Computed values

Formula, Space group, Method, Result
Zn2NCl, I-42d, r2SCAN, electron DOS mass m_de 0.25 m0; electron effective density of states (Nc) at 300 K 3.1e+18 cm⁻³; spacing of the two lowest CBs 1.52 eV; hole mass 1.2 m0; hole DOS mass m_dh 2.1 m0; N_v at 300 K 7.6e+19 cm⁻³
Na2TiSe3, P21/m, r2SCAN, electron DOS mass m_de 4.7 m0; electron effective density of states (Nc) at 300 K 2.6e+20 cm⁻³; spacing of the two lowest CBs 0.05 eV; hole mass 0.87 m0; hole DOS mass m_dh 1.4 m0; N_v at 300 K 4.3e+19 cm⁻³
MgHg2CdTe4, I-42m, r2SCAN+rVV10, electron DOS mass m_de 0.074 m0; electron effective density of states (Nc) at 300 K 5e+17 cm⁻³; spacing of the two lowest CBs 1.96 eV; hole mass 0.59 m0; hole DOS mass m_dh 1.3 m0; N_v at 300 K 3.9e+19 cm⁻³
Ba2Mg2As3, C2/m, r2SCAN+rVV10, electron DOS mass m_de 1.7 m0; electron effective density of states (Nc) at 300 K 5.4e+19 cm⁻³; spacing of the two lowest CBs 0.27 eV; hole mass 0.74 m0; hole DOS mass m_dh 1.3 m0; N_v at 300 K 3.6e+19 cm⁻³
ScRuSbO6, P4_2nm, r2SCAN, electron DOS mass m_de 7.1 m0; electron effective density of states (Nc) at 300 K 4.7e+20 cm⁻³; energy of the next same-spin conduction band above the lowest conduction band 0.00 eV; hole mass 12 m0; hole DOS mass m_dh 22 m0; N_v at 300 K 2.7e+21 cm⁻³
NiMn5Cl12, C2/m, r2SCAN+U+rVV10, electron DOS mass m_de 19 m0; electron effective density of states (Nc) at 300 K 2.1e+21 cm⁻³; energy of the next same-spin conduction band above the lowest conduction band 0.00 eV; energy separation to the opposite-spin conduction band minimum 1.10 eV; hole mass 2.9 m0; hole eff. mass (in-plane) 2.0 m0
MoP2O7, C2, r2SCAN+U, electron DOS mass m_de 4.1 m0; electron effective density of states (Nc) at 300 K 2.1e+20 cm⁻³; energy of the next same-spin conduction band above the lowest conduction band 1.14 eV; hole mass 7.0 m0; hole DOS mass m_dh 6.3 m0; N_v at 300 K 3.9e+20 cm⁻³
Cs2AgP2O7, Cc, r2SCAN, electron DOS mass m_de 6.9 m0; electron effective density of states (Nc) at 300 K 4.6e+20 cm⁻³; energy of the next same-spin conduction band above the lowest conduction band 0.00 eV; hole mass 7.8 m0; hole DOS mass m_dh 6.0 m0; N_v at 300 K 3.7e+20 cm⁻³
Mg2AsH, P2_1/m, r2SCAN, electron DOS mass m_de 0.72 m0; electron effective density of states (Nc) at 300 K 1.5e+19 cm⁻³; spacing of the two lowest CBs 0.00 eV; hole mass 0.57 m0; hole DOS mass m_dh 1.9 m0; N_v at 300 K 6.7e+19 cm⁻³
C6H18Cl2O6P2Pd, Cc, r2SCAN+rVV10, electron DOS mass m_de 11 m0; electron effective density of states (Nc) at 300 K 9e+20 cm⁻³; spacing of the two lowest CBs 0.00 eV; hole DOS mass m_dh 24 m0; N_v at 300 K 2.9e+21 cm⁻³; energy offset between the first and second valence bands 0.00 eV
Fr2ErAgBr6, Fm-3m, r2SCAN+rVV10, electron DOS mass m_de 0.29 m0; electron effective density of states (Nc) at 300 K 3.9e+18 cm⁻³; spacing of the two lowest CBs 0.57 eV; hole mass 0.85 m0; hole DOS mass m_dh 7.0 m0; N_v at 300 K 4.6e+20 cm⁻³
Cu2MoO4, Fddd, r2SCAN, electron DOS mass m_de 0.96 m0; electron effective density of states (Nc) at 300 K 2.4e+19 cm⁻³; spacing of the two lowest CBs 0.63 eV; hole mass 6.4 m0; hole DOS mass m_dh 15 m0; N_v at 300 K 1.4e+21 cm⁻³